{"formula": "MgScNi", "sg": "I4mm", "xc": "PET-OMat-S (machine-learned potential)", "Voigt–Reuss–Hill shear modulus [GPa]": 29.32, "Young's modulus (Voigt–Reuss–Hill average) [GPa]": 75.75, "elastic stiffness c11 [GPa]": 107.1, "elastic stiffness c12 [GPa]": 46.32, "elastic stiffness c13 [GPa]": 51.21, "elastic stiffness c33 [GPa]": 60.06}
{"formula": "LiGaSSe", "sg": "I212121, No. 24", "case": "(010) biaxial strain, ε = -3%", "xc": "HSE", "unit-cell parameter a [Å]": 5.485, "lattice parameter b [Å]": 5.948, "lattice constant c [Å]": 10.27, "crystal density [g/cm³]": 3.722, "mean NN distance [Å]": 2.345, "maximum first-shell bond length around gallium [Å]": 2.394}
{"formula": "AlInWO6", "sg": "P312", "xc": "GGA-PBEsol", "lowest zone-center optical phonon frequency (negative if imaginary) [1/cm]": 108.7, "mean electronic dielectric constant ε∞": 5.852, "static refractive index n(0) averaged over directions": 2.419, "Δn (ne − no)": 0.187}
{"formula": "t-ZrO2", "case": "(100) biaxial strain, ε = -2%", "xc": "GGA-PBEsol", "elastic strain energy [meV atom⁻¹]": 9.225, "avg. in-plane stress (+ = tension) [GPa]": -6.580}